{"compound": "Ge2ScSbTe5", "space_group": "Cm, no. 8", "method": "PBEsol", "atomic volume [A^3/atom]": 29.0}